crystal & symmetry & system & method & remark & substitutional energy [eV] \\
\hline
Ta$_7$Ir$_6$ & R$\bar{3}$m & Zr$_{Ta}$ (15-fold site), 1 out of 28 & r2SCAN+SOC & doubtful: it includes the strain energy of another functional's geometry & -0.3 \\